Simulation summary

PBEsol predicts that a neutral Al-on-Sn antisite (site 3 of 4) in ZrMn6AlSn5 [P-6m2] (39-atom cell) has a density of states within about 0.4 eV of the Fermi level of 0.664 states/eV per atom, a spin polarisation near the Fermi level of 7.17 % and a largest spin moment on one atom of 2.228 μB.
r2SCAN predicts that neutral Ga_i in In6GaN2As5 [R3m] (42 atoms/cell) has a density of states within about 0.4 eV of the Fermi level of 0.097 states/eV per atom.
r2SCAN gives Pb substituting for Ga in CoGaSn [F-43m] (1 in 8) a density of states within about 0.4 eV of the Fermi level of 0.690 states/eV per atom.
PBEsol gives neutral Nb_W (site 2 of 3) in TaNb4W5 [P4/mmm] (40 atoms/cell) a density of states within about 0.4 eV of the Fermi level of 0.740 states/eV per atom.
PBEsol predicts that Zr_Cu in Heusler TiCu2Al (1/16 substitution) has a density of states within about 0.4 eV of the Fermi level of 0.549 states/eV per atom.
r2SCAN predicts that neutral V_Mg in Mg2RuGa3 [R-3m] (24 atoms/cell) has a density of states within about 0.4 eV of the Fermi level of 0.393 states/eV per atom.
PBEsol gives Sr6PtBi2 [P-62m] a density of states within about 0.4 eV of the Fermi level of 0.630 states/eV per atom.
r2SCAN predicts that Ag_Rh in TiRh2Al8 [Immm] (1/6 substitution) has a density of states within about 0.4 eV of the Fermi level of 0.271 states/eV per atom.
rev-vdW-DF2 predicts that Si_Sn (next to 4 Ge) in SnGe [R-3m] (1/16 substitution) has a density of states within about 0.4 eV of the Fermi level of 0.144 states/eV per atom.
optB88-vdW gives Nb2Ni2GeSi [P4mm] a density of states within about 0.4 eV of the Fermi level of 0.721 states/eV per atom.
PBEsol predicts that LaCuO3 [R-3c] has a density of states within about 0.4 eV of the Fermi level of 0.270 states/eV per atom.
r2SCAN+D3(BJ)+SOC gives Hf3Zr2Se6Te4 [P3m1] a density of states within about 0.4 eV of the Fermi level of 0.215 states/eV per atom.
HSE06 gives Zr2Ni2GeSb [Fdd2] a density of states within about 0.4 eV of the Fermi level of 0.307 states/eV per atom.
PBEsol predicts that neutral V_Zn (next to 2 Pd and 10 Zn) in PdZn7 [Fm-3m] (32 atoms/cell) has a density of states within about 0.4 eV of the Fermi level of 0.244 states/eV per atom.
TASK predicts that neutral V_Al (next to 6 Al, 6 Ni and 2 Pt) in PtNi3Al4 [I4/mmm] (32 atoms/cell) has a density of states within about 0.4 eV of the Fermi level of 0.409 states/eV per atom.
vdW-DF3-opt1 gives In_Ga (next to 2 Co and 3 Ga) in LaCoGa6 [P4/mmm] (1/24 substitution) a density of states within about 0.4 eV of the Fermi level of 0.413 states/eV per atom.